Computed values

crystal & symmetry & system & method & remark & volume [Å³ per atom] \\
\hline
NbZr₅ & C2/m & - & r2SCAN & - & 22 \\
ZrAuAl & P-6m2 & - & r2SCAN & - & 18 \\
AgYSeTe & R-3m & - & PBE0+SOC & - & 27 \\
Mg₆TeS₅ & Cm & - & rVV10 & - & 26 \\
K4SeSO6 & P3m1 & -2% biaxial strain in the (0001) plane & PET-MAD-S 1.6 (machine-learned potential) & - & 18 \\
HgZnMgO₃ & P2/m & - & PBEsol & - & 12 \\
InPtZr₆ & Pm-3 & - & HSE12 & - & 21 \\
AlLiS₂O₈ & C2/m & - & MS-PBEl & doubtful: it relaxed to a cell whose proportions differ from the given one's by over 8% & 12 \\